DFT results

r2SCAN gives Ta4Ru5Co [No. 12] a mean distance from Ta to its 8 nearest neighbours of 2.679 Å.
r2SCAN gives Ta4NbFe [No. 12] a mean distance from Ta to its 8 nearest neighbours of 2.816 Å and a mean distance from Nb to its 8 nearest neighbours of 2.784 Å.